Simulation summary

crystal  symmetry  system  method  remark  result
tetragonal NbRhCo2  P4/mmm  Fe_Rh defect, 1 in 8  LDA  doubtful: the cells may differ in a second way, such as a distortion that only some of them made, so their differences needn't come from the stated change  density of electronic states g(E) within roughly 0.4 eV on either side of the Fermi level 1.070 states/eV per atom
orthorhombic Sc6RuIr4  Immm  -  BEEF-vdW  -  formation energy per atom -0.9 eV per atom
tetragonal MnPdAl2  P4/mmm  -  PBEsol+DMFT  -  maximum long-time d-shell magnetic moment in the paramagnetic phase 2.155 Bohr magnetons; instantaneous d-shell moment (maximum over sites) 2.689 Bohr magnetons
tetragonal YRu4Sn6  I-42m  (0 0 1)-oriented surface, 9.8 Å film  r2SCAN  -  density of electronic states g(E) within roughly 0.2 eV on either side of the Fermi level 0.592 states/eV per atom
hexagonal Nb2Mn3Al  P63/mmc  -  PBEsol  -  a 4.817 Å; cell length c 7.967 Å; density 7.833 g/cm^3; average nearest-neighbor distance 2.499 Å; separation of the closest pair of atoms 2.294 Å
cubic CaMgAg4  F-43m  Cd_Mg defect, 1 in 4  r2SCAN  -  substitution energy 0.0 eV
zinc-blende BePo  -  neutral Po_Be defect, 32-atom cell, Po-rich  LAK  doubtful: it includes the strain energy of another functional's geometry  formation energy E_f 3.4 eV
CaLaS2  -  (110) film, about 12 Å thick ({100} on the underlying cubic axes)  r2SCAN  -  density of electronic states g(E) within roughly 0.2 eV on either side of the Fermi level 0.356 states/eV per atom
monoclinic CsC2O2  C2/m  neutral H_i defect, 40-atom cell  r2SCAN  -  maximum host-atom displacement 0.395 Å
orthorhombic CsZnAgS2  Cmme  -  PBEsol  doubtful  hole effective mass mh* harmonically averaged over directions 1.039 m_0
tetragonal LaCu2GeSi  I4mm  Sb_Si defect, 1 in 5  PBEsol  -  density of electronic states g(E) within roughly 0.4 eV on either side of the Fermi level 0.254 states/eV per atom
monoclinic Mg13Mn  C2/m  (0 1 0)-oriented surface, 8.7 Å film  r2SCAN  not the ground state  net magnetization 0.3 μB per atom
BaPbTi2O6  Pmm2  -  HSE06  -  a 3.913 Å; unit-cell parameter b 5.663 Å; cell length c 5.740 Å; density 7.000 g/cm^3; average nearest-neighbor distance 2.008 Å; mean separation ⟨d⟩ between lead and its 11 closest neighbors 2.796 Å
rhombohedral Ni2Cu2Al3  R3m  Pd_Ni defect (site 2 of 2), 25% Pd  OFR2  -  density of electronic states g(E) within roughly 0.4 eV on either side of the Fermi level 0.497 states/eV per atom
cubic MgHfIr2  Fm-3m  (1 1 0)-oriented surface, 8.9 Å film  PET-OMat-S (machine-learned potential)  -  surface energy γ 1.9 J/m2
InMnF3  C2/m  -  LDA+U  not the ground state; doubtful  hole effective mass mh* harmonically averaged over directions 1.880 m_0
hexagonal U2Co3Ge  P63/mmc  -  AM05  doubtful  formation energy per atom -0.4 eV per atom
orthorhombic KNa2P  Pmmn  neutral F_i defect, 32-atom cell, from the pure elements  r2SCAN  -  formation energy E_f -4.4 eV
MnNi7  Fm-3m  Fe substituting for Mn, 1 in 4  PBEsol  -  substitution energy 0.0 eV
monoclinic LiMnF4  P21/c  (1 1 0)-oriented surface, 8.5 Å film  PBEsol  -  electron affinity 5.3 eV
HfNb2Mo  P4/mmm  (110) surface, 4.6 Å film  r2SCAN  -  average nearest-neighbor distance 2.625 Å; vertical distance between the film's topmost and bottommost nuclei 2.081 Å; separation of the closest pair of atoms 2.555 Å
K3OBr  P4/mbm  (100) surface, 7.3 Å film  LDA  doubtful: it includes the strain energy of another functional's geometry  surface energy γ 0.3 J/m2
orthorhombic ordered PbSe0.75Te0.25  Imm2  In_Pb defect (site 2 of 3), 1 in 16  r2SCAN  doubtful: this method may have relaxed the cell to another structure than the given one  substitution energy 0.5 eV
monoclinic Ir4Al2InSn3  Pm  -  PBEsol+SOC  doubtful: it includes the strain energy of another functional's geometry  formation energy per atom -0.3 eV per atom